Calculations on a pair made of a C atom occupying an Al lattice site and an O interstitial in alpha-Al2O3 (R-3c) (charge -1, C1 symmetry) with HSE06 at r²SCAN's lattice yield a shortest O–C bond length at the defect of 1.157 Å. With scalar-relativistic PBE0, we obtain for the nickel–antimony neutral-atom pair in isolation (lowest electronic state found, head-on collision, by centre-of-mass energy) (remark: not checked against measurements) a r_min at 1 eV of 1.854 Å, a r_min at 3 eV of 1.757 Å, a r_min at 10 eV of 1.571 Å, a r_min at 30 eV of 1.351 Å, a r_min at 100 eV of 1.096 Å and a r_min at 300 eV of 0.864 Å. Calculations on gaseous Sr(allyl) (name: (allyl)strontium) with B2GP-PLYP-D3(BJ)//ωB97X-D3(BJ) (remark: not checked against measurements) yield a VIE of 5.04 eV, an adiabatic ionisation energy of 4.98 eV, an EA_vert of 0.71 eV, an EA_adiab of 0.79 eV and an anion VDE of 0.81 eV. Calculations on the reaction O-H* + Hf(MeCp)2Me(OMe) → O-Hf(MeCp)2Me* + MeOH (Hf(MeCp)2Me(OMe) = methoxo(methyl)bis(methylcyclopentadienyl)hafnium) at a full inhibitor layer of acetic acid (bound by AcOH + OH* → C2H3O2* + H2O; 6.7 per nm²), less one molecule per cell, on amorphous HfO2 with 6.7 OH per 100 Å² of surface (1.19 nm² cell) with optB88-vdW//r²SCAN+rVV10 (remark: not checked against measurements; a surface atom is drawn up, over an unknown barrier; one patch of a glass that a learned potential made) yield an E(adsorbed products) − E(separated reactants) of -0.06 eV. With PBE0-D3(BJ), we obtain for the gas-phase reaction Se(CF3)2 → Se(CF3) + CF3 an initial-state Se-C bond length for the ligand that is lost of 1.967 Å, a Wiberg-Mayer bond order to the leaving group (total) of 0.94, a relaxed bond force constant k_relaxed for the bond that dissociates of 240 N/m, a Bader fragment charge of the leaving ligand before dissociation of -0.17 e and a D_e to unrelaxed fragments of 278 kJ/mol. Calculations on a Ga atom (bonded to 6 O; 2.51 Å from the defect) at interstitial H (charge +1; as a hydroxyl; nearest metals Ga at 2.4 Å, Ga at 2.5 Å, Ga at 2.6 Å, Ga at 2.6 Å and In at 2.7 Å) in amorphous oxide with a metal composition of In:Ga:Zn = 1:4:1 with DFT (r2SCAN) (remark: such values missed their lab check; a learned potential made the glass) yield a NQCC C_Q for Ga-71 of -11.9 MHz and an electric field gradient asymmetry parameter of 0.64. With ωB97M-V/SMD//B3LYP-D4 with 12 explicit outer waters and a learned potential's vibrations, we obtain for the aqueous conversion of [Al(C2H4NO2)2(H2O)2]⁺ (octahedral, singlet, ligand bound by 2 amine N and 2 carboxyl O) to [Al(C2H4NO2)(C2H5NO2)(OH)(H2O)2]⁺ (octahedral, singlet, ligand bound by 1 amine N and 2 carboxyl O, protonated at amine N) (balanced by liquid water; ligand, in any protonation state: glycinate) (remark: not checked against measurements; unsure by about 10 kJ/mol) a standard-state Gibbs free energy change (25 °C) of 11.0 kJ/mol. Calculations on the aqueous reaction HCl + Si(OH)3(OSiH3) → SiH3(OH) + SiCl(OH)3 (undissociated molecules at 1 mol/L in pure water, no explicit solvent) with r²SCAN-D4/SMD//B3LYP-D4 (remark: checked against only a few measurements) yield a Gibbs free energy of reaction at 25 °C of 13.2 kJ/mol. Calculations on Gd-doped wurtzite AlN with Gd on 33.3% of cation sites ((0001) film at -3% biaxial strain, one quasi-random Al32Gd16N48 cell) with DFT (LDA) (remark: the same calculation in r2SCAN+rVV10 missed its lab check) yield an electromechanical coupling coefficient k_t² of 3.8 %. Calculations on a surface O atom (bonded to Si, and to Hf of the adsorbate; 0.3 Å below the adsorbate-free surface's top heavy atom) beside the adsorbed product of the step Hf-O-H* + SiH(NMe2)3 → Hf-O-SiH(NMe2)2* + HNMe2 (earlier: HfCl4 binds at O-H and loses Cl as HCl, then H2O replaces the grafted group's Cl with OH, releasing HCl (three times)) on α-cristobalite SiO2(101) with 4.9 single silanols per nm² (coverage 0.61 per nm²) with r²SCAN+rVV10 (remark: the product may have lower forms) yield an O-Si bond distance of 1.60 Å and a r(O_surf–Hf_ads) of 1.96 Å. Calculations on splitting of chemisorbed SiF4 into adsorbed SiF3 and a fluorine adatom on Si-terminated NiSi2(111) with r²SCAN+rVV10//rev-vdW-DF2 (remark: not checked against measurements) yield a reaction energy relative to isolated adsorbed species, without coadsorbate interactions of -0.65 eV. Calculations on the gas-phase reaction As(NiPr2)3 → As(NHiPr)(NiPr2)2 + propene with ωB97M(2)//PBE0-D3(BJ) (remark: not checked against measurements) yield a ΔH‡ (298 K), one step of 265.2 kJ/mol.